Calculated properties

C12H6S6 [C2/c] | vdW-DF3-opt1 (remark: doubtful) | hole conductivity effective mass (directional harmonic mean): 3.010 mₑ